Calculated properties

* (110) Ni3Bi2Te2 surface (C2/m), 11.3 Å thin film: HSE work function φ 4.50 eV